Q: What does vdW-DF-C09 give for PbSi$_{2}$CGe$_{2}$ (P3m1, No. 156) ((0001) plane strained biaxially by +1.6%, remaining dimensions unchanged)?
A: The average DOS within approximately ±0.2 eV of the Fermi level is 0.249 states/eV per atom.

Q: What does GW (G₀W₀@PBE) give for KNO$_{2}$ (potassium nitrite) (Imm2, No. 44)?
A: The calculated energy band gap is 6.83 eV.

Q: What does GGA-PBE give for InGaPSb (Pmm2) (-2.4% biaxial strain in the (100) plane)?
A: The strain-induced change in total energy is 11.75 meV per atom and the average in-plane stress (σ$_{xx}$ + σ$_{yy}$)/2 (tensile > 0) is -2.753 GPa.

Task: estimate the r²SCAN result for PbSiGe2 (P3m1) (+1.5% biaxial strain in the (0001) plane) (remark: doubtful: it includes the strain energy of another functional's geometry).
Answer: strain-induced change in total energy 9.194 meV per atom

Q: What does GGA-PBE give for MgZn3O4 (Cm)?
A: The lattice constant a is 11.96 Å, the unit cell dimension b is 3.292 Å, the lattice parameter c is 5.677 Å, the ρ is 4.804 g cm⁻³, the ⟨d$_{NN}$⟩ is 1.992 Å and the β (conventional cell) is 118.3 degrees.

Task: estimate the DFT-LDA result for Ta2MoCo9 (R3m) (+1.6% biaxial strain in the (0001) plane, other dimensions held).
Answer: average DOS within approximately ±0.4 eV of the Fermi level 1.016 states/eV per atom, strain-induced change in total energy 12.54 meV per atom and average in-plane stress (σ$_{xx}$ + σ$_{yy}$)/2 (tensile > 0) 10.69 GPa

Task: estimate the GGA-PBEsol result for RuTiO$_{4}$ (Cmmm, No. 65).
Answer: formation enthalpy -2.06 eV per atom

Q: What does LAK give for TiFeO3 (R3c) (remark: doubtful: it includes the strain energy of another functional's geometry)?
A: The ΔE (vs. R$\bar{3}$ phase) is 19.58 meV per atom.